Computed values

At the rev-vdW-DF2 level, the reaction SiCl3* → SiCl2* + Cl* on Si-terminated IrSi(011) (axes b < a < c) (remark: this method missed its lab check) shows an activation barrier from the adsorbed reactant of 0.02 eV.
At the r2SCAN+rVV10 level, a 2-atom Ru cluster on bare bixbyite In2O3(111) (lowest-energy isomer located, incl. any surface reaction) (remark: it reacts with the surface, and a lower structure may well be missing) shows a shortest Ru-Ru distance within the cluster of 2.69 Å, a shortest distance to a surface O atom of 1.80 Å, a net Bader charge on the cluster of 1.19 e, a net Hirshfeld spin moment on the cluster of 0.9 μB and an adhesion energy against the free cluster frozen in this shape (positive if bound) of 6.13 eV.
According to PBE0-D3(BJ)//ωB97X-D3(BJ), the gas-phase dissociative ionization e⁻ + CH2=C=O → CH2C⁺ + O + 2 e⁻ (parent molecule: ketene) has a thermochemical threshold energy at 0 K of 18.66 eV.
According to ωB97X-D3(BJ), gaseous Se(tBu)Cl⁻ (doublet, anion of: (tert-butyl)chloroselenium) has a zero-point energy of 3.338 eV.